First-principles data

LiMnAs (P4/nmm, No. 129) by r2SCAN+rVV10 => incompressibility 44 GPa
CaMg15Si8 (F-43m, No. 216) by r2SCAN => incompressibility 56 GPa
As2S5 (Fdd2, No. 43) by r2SCAN+rVV10 => incompressibility 11 GPa
TiVPt2 (I4/mmm) by r2SCAN => incompressibility 215 GPa
Ca2CuZnGeAs (P-6m2, No. 187) by r2SCAN => incompressibility 63 GPa
Si3PF (Cmc2_1, No. 36) by r2SCAN+rVV10 => incompressibility 36 GPa
NbMo7Si16 (P4/mmm) by r2SCAN => incompressibility 214 GPa
Sc3HO2S2 (P3m1, No. 156) by r2SCAN+rVV10 => incompressibility 137 GPa
KMn2AsTe (I4mm) by r2SCAN+rVV10 => incompressibility 28 GPa
V2SiO4 (Imma, No. 74) by r2SCAN => incompressibility 188 GPa
Tm2Cr2O7 (I4_1/a, No. 88) by r2SCAN+U => incompressibility 219 GPa
CaCu3Tc4O12 (Im-3, No. 204) by r2SCAN+U+rVV10 => incompressibility 235 GPa
NiTeO3 (R-3, No. 148) by r2SCAN+U => incompressibility 29 GPa
LuTiO3 perovskite by r2SCAN+U => incompressibility 189 GPa
calcite-type VBO3 by r2SCAN+U => incompressibility 204 GPa
Mn6O6TeF6 (R-3) by r2SCAN => incompressibility 111 GPa
Ti7CrC8 (Fm-3m, No. 225) by r2SCAN => incompressibility 257 GPa
NaCa5Ni4O12 (C2, No. 5) by r2SCAN+U => incompressibility 126 GPa
Ti11CrGa6 (P-62m, No. 189) by r2SCAN => incompressibility 119 GPa
HfTi4N (C2/c, No. 15) by r2SCAN => incompressibility 141 GPa
Ni5SiB2 (I4/mcm, No. 140) by r2SCAN => incompressibility 230 GPa
TiWN2 (Imm2, No. 44) by r2SCAN => incompressibility 354 GPa
K2O (P-62m) by r2SCAN => incompressibility 35 GPa
ScTiSi (I4/mmm, No. 139) by r2SCAN => incompressibility 102 GPa